Calculated properties

Formula, Space group, Functional, Remark, Formation energy [eV/atom]
MnFe2Co8Ni, Cmm2, MACE-MPA-0 (machine-learned potential), -, 0.0
Zr2Ni3CuGa2, P3m1, r²SCAN, -, -0.6
MgBi4O8, P-1, r²SCAN+D3(BJ)-ATM, -, -1.4
ZrNiSi, Pnma, PET-OMat-S (machine-learned potential), -, -0.9
Cd5HgS3Te3, Cm, PET-OMAD-S (machine-learned potential), -, -0.4
Cd2Hg2STe3, R3m, PBEsol+D3(BJ), doubtful: it includes the strain energy of another functional's geometry, -0.2
Mo4S2Te3Se3, Pm, HSE06, doubtful: it includes the strain energy of another functional's geometry, -0.6
Sc2Zn2Sn, P4/mbm, r²SCAN, -, -0.5
MgCd5La8Ge2, I4/mmm, PBEsol, -, -0.4
Zr6RuInSi, P-6, r²SCAN+SOC, -, -0.5
Zr2TiVC4, R3m, HSE06, doubtful: it includes the strain energy of another functional's geometry, -0.8
La5NiTe2, Pbam, r²SCAN, -, -1.0
PtPd5Ag4, P4/mmm, MACE-MPA-0 (machine-learned potential), -, 0.0
BaMgAuAg, R3m, PBEsol, -, -0.4
Zn6S5Se, C2, PET-OMat-S (machine-learned potential), -, -0.8
TaGeSb, P4/nmm, PBEsol, -, -0.3